DFT results

Formula  Space group  Case  Functional  Result
Ge₃Si  No. 156  -1% strain applied along the [0001] axis  PBE  cell volume per atom 22.8 Å^3/atom
Sn₃Si₅  No. 15  in the unit cell of Ge₃Si₅  PW91  calculated minimum direct band gap 0.337 eV
YI3  -  sheet, on the lattice of SbI3  PET-MAD-S 1.6 (machine-learned potential)  lowest ω_opt(Γ) (< 0 if imaginary) 32.27 cm-1
Ti2MoRu  P4/mmm  -  MACE-MPA-0 (machine-learned potential)  VRH shear modulus G 56.68 GPa; isotropic Young's modulus in the Voigt–Reuss–Hill (VRH) scheme 153.0 GPa; C11 310.7 GPa; C12 115.8 GPa; C13 96.17 GPa; C33 292.2 GPa